Task: estimate the r2SCAN meta-GGA result for an In atom (bonded to 5 O; to 6 O without the defect; 2.61 Å from the defect) at an O vacancy holding one H (charge +1; as H on metal; the missing O was bonded to 3 In and 1 Ga; nearest metals Ga at 1.9 Å, In at 2.2 Å, In at 2.4 Å, In at 2.6 Å and Ga at 3.6 Å) in amorphous InGaZnO4 (a-InGaZnO4) (remark: such values missed their lab check, which had only other elements; a learned potential made the glass; the sign means little, as η is near 1).
Answer: ¹¹⁵In C_Q 169 MHz and quadrupolar asymmetry 0.97

Task: estimate the LAK on r2SCAN geometries result for an In atom (bonded to 6 O; 3.85 Å from the defect) at an O vacancy holding one H (charge +1; as H on metal; the missing O was bonded to 3 In; nearest metals In at 2.1 Å, In at 2.3 Å, In at 3.1 Å, In at 3.7 Å and In at 3.9 Å) in amorphous In2O3 (a-In2O3) (remark: such values missed their lab check, which had only other elements; a learned potential made the glass; includes a lasting rearrangement of the glass).
Answer: ¹¹⁵In C_Q 73 MHz

Q: What does HSE06 on r2SCAN geometries give for an In atom (bonded to 6 O; 3.40 Å from the defect) at interstitial H (charge -1; as a hydroxyl; nearest metals In at 2.5 Å, In at 2.6 Å, In at 2.6 Å, In at 2.7 Å and In at 3.0 Å) in a-In-Zn-O (cation ratio In:Zn = 5:1) (remark: such values missed their lab check, which had only other elements; a learned potential made the glass; it may ionize in a larger cell; metals trap two of the electrons, and in HSE06 such forms are almost never as stable as charge +1; includes a lasting rearrangement of the glass)?
A: The ¹¹⁵In C_Q is 232 MHz.

Task: estimate the LAK on r2SCAN geometries result for an In atom (bonded to 5 O; 3.19 Å from the defect) at an O vacancy (charge 0; the missing O was bonded to 2 In and 1 Ga; nearest metals In at 1.6 Å, In at 1.8 Å, Ga at 2.8 Å, In at 3.2 Å and In at 3.9 Å) in amorphous InGaZnO_x (In/Ga/Zn molar ratio 4/1/1) (remark: such values missed their lab check, which had only other elements; a learned potential made the glass; includes a lasting rearrangement of the glass).
Answer: ¹¹⁵In C_Q 158 MHz

Q: What does LAK on r2SCAN geometries give for an In atom (with a share of the trapped electrons; neighbours O at 2.07, 2.10 and 2.30 Å; nearest metal In at 2.78 Å; 3.05 Å from the defect) at an O vacancy holding one H (charge -1; as H on metal; the missing O was bonded to 3 In and 1 Zn; nearest metals Zn at 1.9 Å, In at 2.2 Å, In at 2.6 Å, In at 3.1 Å and Zn at 3.7 Å) in amorphous InGaZnO_x (In/Ga/Zn molar ratio 1/1/2) (remark: such values missed their lab check, which had only other elements; a learned potential made the glass; metals trap two of the electrons, and in HSE06 such forms are almost never as stable as charge +1; includes a lasting rearrangement of the glass)?
A: The ¹¹⁵In C_Q is -472 MHz and the quadrupolar asymmetry is 0.69.

Q: What does LAK on r2SCAN geometries give for an In atom (neighbours O at 2.06, 2.10, 2.11, 2.12 and 2.29 Å; nearest metal Ga at 3.06 Å; 2.41 Å from the defect) at an O vacancy (charge +2; the missing O was bonded to 3 In and 1 Zn; nearest metals In at 2.4 Å, In at 2.5 Å, In at 2.6 Å, Zn at 2.8 Å and In at 3.5 Å) in amorphous InGaZnO_x (In/Ga/Zn molar ratio 3/1/2) (remark: such values missed their lab check, which had only other elements; a learned potential made the glass)?
A: The ¹¹⁵In C_Q is 307 MHz and the quadrupolar asymmetry is 0.56.

Task: estimate the LAK on r2SCAN geometries result for an In atom (neighbours O at 2.10, 2.16, 2.17, 2.18, 2.28 and 2.32 Å; nearest metal Zn at 3.10 Å; 3.83 Å from the defect) at interstitial H (charge +1; as a hydroxyl; nearest metals In at 2.5 Å, In at 2.6 Å, In at 2.9 Å, In at 3.2 Å and Zn at 3.2 Å) in a-In-Zn-O (cation ratio In:Zn = 1:1) (remark: such values missed their lab check, which had only other elements; a learned potential made the glass; includes a lasting rearrangement of the glass).
Answer: ¹¹⁵In C_Q 56 MHz and quadrupolar asymmetry 0.37

Q: What does r2SCAN meta-GGA give for an In atom (bonded to 6 O at 2.13 to 2.58 Å) in amorphous In-Ga oxide (In:Ga = 1:1) (defect-free, quenched sample 2) (remark: such values missed their lab check, which had only other elements; a learned potential made the glass)?
A: The ¹¹⁵In C_Q is -172 MHz and the quadrupolar asymmetry is 0.43.

Task: estimate the r2SCAN meta-GGA result for an In atom (bonded to 6 O; 3.43 Å from the defect) at interstitial H (charge -1; as H on metal; nearest metals Zn at 1.7 Å, In at 2.0 Å, In at 2.6 Å, Zn at 3.0 Å and Ga at 3.1 Å) in amorphous InGaZnO_x (In/Ga/Zn molar ratio 1/2/1) (remark: such values missed their lab check, which had only other elements; a learned potential made the glass; usually not the lowest form at this charge).
Answer: ¹¹⁵In C_Q -267 MHz and quadrupolar asymmetry 0.82

Task: estimate the HSE06 on r2SCAN geometries result for an In atom (bonded to 5 O; 2.89 Å from the defect) at an O vacancy (charge 0; the missing O was bonded to 3 In and 1 Ga; nearest metals Ga at 1.4 Å, In at 1.8 Å, In at 2.3 Å, In at 2.9 Å and Ga at 3.7 Å) in amorphous InGaZnO_x (In/Ga/Zn molar ratio 3/2/1) (remark: such values missed their lab check, which had only other elements; a learned potential made the glass; the structure isn't a minimum in HSE06).
Answer: ¹¹⁵In C_Q 134 MHz

Q: What does HSE06 on r2SCAN geometries give for an In atom (bonded to 5 O; 3.68 Å from the defect) at an O vacancy (charge 0; the missing O was bonded to 2 In and 2 Zn; nearest metals In at 1.8 Å, Zn at 2.0 Å, Zn at 2.1 Å, In at 2.4 Å and Zn at 3.2 Å) in amorphous InGaZnO_x (In/Ga/Zn molar ratio 3/1/1) (remark: such values missed their lab check, which had only other elements; a learned potential made the glass)?
A: The ¹¹⁵In C_Q is 166 MHz.

Task: estimate the HSE06 on r2SCAN geometries result for an In atom (bonded to 5 O; 3.20 Å from the defect) at interstitial H (charge -1; as H on metal; nearest metals In at 1.9 Å, In at 1.9 Å, Ga at 2.8 Å, Ga at 2.9 Å and In at 3.2 Å) in amorphous InGaZnO_x (In/Ga/Zn molar ratio 4/2/3) (remark: such values missed their lab check, which had only other elements; a learned potential made the glass; usually not the lowest form at this charge).
Answer: ¹¹⁵In C_Q 212 MHz

Q: What does LAK on r2SCAN geometries give for an In atom (bonded to 6 O at 2.05 to 2.47 Å) in amorphous InGaZnO_x (In/Ga/Zn molar ratio 2/2/1) (melt-quench model no. 8, without defects) (remark: such values missed their lab check, which had only other elements; a learned potential made the glass; the sign means little, as η is near 1)?
A: The ¹¹⁵In C_Q is 215 MHz.

Q: What does r2SCAN meta-GGA give for an In atom (bonded to 5 O; 3.36 Å from the defect) at an O vacancy holding two H (charge 0; as two H on metals; the missing O was bonded to 1 In and 3 Zn; nearest metals Zn at 1.9 Å, Zn at 2.1 Å, Zn at 2.2 Å, In at 2.3 Å and Zn at 3.0 Å) in a-In-Zn-O (cation ratio In:Zn = 1:3) (remark: such values missed their lab check, which had only other elements; a learned potential made the glass)?
A: The ¹¹⁵In C_Q is 137 MHz and the quadrupolar asymmetry is 0.59.

Task: estimate the HSE06 on r2SCAN geometries result for an In atom (bonded to 5 O; 2.21 Å from the defect) at an O vacancy (charge +2; the missing O was bonded to 2 In and 1 Zn; nearest metals In at 2.2 Å, Zn at 2.4 Å, In at 2.4 Å, In at 3.1 Å and Zn at 3.2 Å) in amorphous InGaZnO_x (In/Ga/Zn molar ratio 2/1/1) (remark: such values missed their lab check, which had only other elements; a learned potential made the glass).
Answer: ¹¹⁵In C_Q -330 MHz

Task: estimate the HSE06 on r2SCAN geometries result for an In atom (bonded to 5 O and 1 H; to 6 O without the defect; 2.14 Å from the defect) at an O vacancy holding one H (charge -1; as H on metal; the missing O was bonded to 4 In; nearest metals In at 2.2 Å, In at 2.2 Å, In at 2.2 Å, In at 2.3 Å and In at 3.6 Å) in amorphous InGaZnO_x (In/Ga/Zn molar ratio 10/1/1) (remark: such values missed their lab check, which had only other elements; a learned potential made the glass; it may ionize in a larger cell; metals trap two of the electrons, and in HSE06 such forms are almost never as stable as charge +1).
Answer: ¹¹⁵In C_Q 240 MHz

Q: What does r2SCAN meta-GGA give for an In atom (bonded to 5 O and 1 H; to 5 O without the defect; 1.90 Å from the defect) at interstitial H (charge -1; as H on metal; nearest metals In at 1.9 Å, In at 1.9 Å, In at 2.8 Å, Zn at 3.0 Å and Zn at 3.2 Å) in amorphous InGaZnO_x (In/Ga/Zn molar ratio 5/1/6) (remark: such values missed their lab check, which had only other elements; a learned potential made the glass; usually not the lowest form at this charge; the sign means little, as η is near 1)?
A: The ¹¹⁵In C_Q is -94 MHz and the quadrupolar asymmetry is 0.97.

Q: What does r2SCAN with semicore states give for an In atom (bonded to 5 O at 2.09 to 2.23 Å) in amorphous InGaZnO_x (In/Ga/Zn molar ratio 1/3/2) (melt-quench model no. 3, without defects) (remark: such values missed their lab check, which had only other elements; a learned potential made the glass)?
A: The ¹¹⁵In C_Q is -132 MHz.

Q: What does HSE06 on r2SCAN geometries give for an In atom (bonded to 4 O; 2.44 Å from the defect) at interstitial H (charge +1; as a hydroxyl; nearest metals Ga at 2.4 Å, In at 2.4 Å, In at 2.7 Å, Zn at 2.8 Å and Zn at 3.0 Å) in amorphous InGaZnO_x (In/Ga/Zn molar ratio 2/1/2) (remark: such values missed their lab check, which had only other elements; a learned potential made the glass)?
A: The ¹¹⁵In C_Q is 329 MHz.

Q: What does r2SCAN meta-GGA give for an In atom (with a share of the trapped electrons; neighbours O at 2.21, 2.21, 2.22, 2.22 and 2.27 Å; nearest metal In at 2.84 Å; 2.5 Å from the defect) at an O vacancy holding one H (charge -1; as H on metal; the missing O was bonded to 3 In and 1 Zn; nearest metals In at 1.9 Å, Zn at 2.3 Å, In at 2.3 Å, In at 2.5 Å and In at 3.7 Å) in amorphous In-Ga-Zn oxide (In:Ga:Zn = 5:1:3) (remark: such values missed their lab check, which had only other elements; a learned potential made the glass; it may ionize in a larger cell; metals trap two of the electrons, and in HSE06 such forms are almost never as stable as charge +1)?
A: The ¹¹⁵In C_Q is 86 MHz and the quadrupolar asymmetry is 0.83.

Q: What does r2SCAN meta-GGA give for an In atom (with a share of the trapped electrons; neighbours O at 2.04, 2.11, 2.18 and 2.35 Å; nearest metal In at 2.94 Å; 2.14 Å from the defect) at an O vacancy (charge 0; the missing O was bonded to 4 In; nearest metals In at 1.9 Å, In at 2.1 Å, In at 2.2 Å, Ga at 3.3 Å and In at 3.6 Å) in amorphous In-Ga oxide (In:Ga = 1:2) (remark: such values missed their lab check, which had only other elements; a learned potential made the glass)?
A: The ¹¹⁵In C_Q is -303 MHz and the quadrupolar asymmetry is 0.42.

Task: estimate the LAK on r2SCAN geometries result for an In atom (neighbours O at 2.15, 2.18, 2.18, 2.18, 2.27 and 2.42 Å; nearest metal Zn at 3.14 Å; 2.69 Å from the defect) at interstitial H (charge +1; as a hydroxyl; nearest metals Zn at 2.5 Å, Zn at 2.7 Å, In at 2.7 Å, Zn at 2.7 Å and Ga at 2.8 Å) in amorphous InGaZnO_x (In/Ga/Zn molar ratio 1/3/6) (remark: such values missed their lab check, which had only other elements; a learned potential made the glass; includes a lasting rearrangement of the glass).
Answer: ¹¹⁵In C_Q 210 MHz and quadrupolar asymmetry 0.65